First-principles data

formula  symmetry  method  bulk modulus [GPa]
monoclinic ordered AgGaSe0.5Te1.5  C2, #5  HSEsol  53